wurtzite AlN co-doped with Zn (8.33% of cation sites) and Si (8.33% of cation sites), (0001) film, -1% epitaxial strain, one Al40Zn4Si4N48 SQS supercell; DFT (LDA) (remark: not checked against measurements); a-axis lattice constant 3.053 Å; c lattice parameter 4.987 Å
α-CaF2, P-for-F substitution (P_F); DFT-HSE06 (remark: the host's gap may be too narrow); charge-state transition level (+2/+4) referenced to the VBM 3.97 eV; charge-state transition level (+2/+4) under the CBM 5.48 eV; charge-state transition level (+1/+2) referenced to the VBM 4.63 eV; charge-state transition level (+1/+2) under the CBM 4.81 eV; charge-state transition level (0/+1) referenced to the VBM 5.26 eV; charge-state transition level (0/+1) under the CBM 4.18 eV